Computed values

[r2SCAN meta-GGA] molybdenum (Mo) in Im3̄m, no. 229, substitutional-interstitial Ti-O pair (Ti on the Mo site), separated by 1.94 Å, 2 host atoms adjacent to both, 3 Mo around O, 108-site supercell: shortest oxygen-molybdenum distance = 1.94 Å